First-principles data

HfZrTi2Si8 [C2], As substituting for Si (site 4 of 6), 1 in 24 by r2SCAN+SOC -> average DOS within approximately ±0.4 eV of the Fermi level 0.285 states/eV per atom
PTi$_2$ [P$\bar{6}$2m], neutral titanium monovacancy (11-fold site), 27-atom simulation cell by DFT (LDA) (remark: doubtful) -> average DOS within approximately ±0.4 eV of the Fermi level 0.713 states/eV per atom
PdSi$_4$Ti$_3$ [Pm], bismuth dopant on a silicon site (site 4 of 4), x_Bi = 12.5% by optB88-vdW -> average DOS within approximately ±0.4 eV of the Fermi level 0.601 states/eV per atom
NbMoCN [P3m1], Sb substituting for Mo, 25% Sb by WC -> average DOS within approximately ±0.4 eV of the Fermi level 0.438 states/eV per atom
C$_5$GeSi$_4$Sn$_2$ [Cm], boron dopant on a silicon site (site 3 of 4), x_B = 25% by DFT-r2SCAN (remark: doubtful) -> average DOS within approximately ±0.4 eV of the Fermi level 0.056 states/eV per atom
MoN$_2$Ti [P$\bar{3}$m1], oxygen dopant on a nitrogen site, substituted fraction x = 1/18 by WC -> average DOS within approximately ±0.4 eV of the Fermi level 0.312 states/eV per atom
S$_2$Se$_2$VW [P$\bar{6}$m2], phosphorus dopant on a selenium site, substituted fraction x = 1/8 by PBE+D3(BJ) -> average DOS within approximately ±0.4 eV of the Fermi level 0.370 states/eV per atom, spin polarization near the Fermi level 4.49 %, maximum site-projected spin moment 0.528 μ_B
Si2GeC [P-4m2] by PW91 -> average DOS within approximately ±0.4 eV of the Fermi level 0.173 states/eV per atom
In2NP [P3m1], neutral N vacancy, 36-atom cell by DFT-PBEsol -> average DOS within approximately ±0.4 eV of the Fermi level 0.174 states/eV per atom
GePd$_3$Pt$_3$Si$_2$ [P31m], neutral silicon-on-palladium antisite defect, 27-atom simulation cell by optB88-vdW -> average DOS within approximately ±0.4 eV of the Fermi level 0.300 states/eV per atom
PbPtTh [P$\bar{6}$2m] by DFT-r2SCAN -> average DOS within approximately ±0.4 eV of the Fermi level 0.592 states/eV per atom
Sn3Si2 [R-3m], neutral Sn vacancy (site 3 of 3), 30-atom cell by LAK -> average DOS within approximately ±0.4 eV of the Fermi level 0.193 states/eV per atom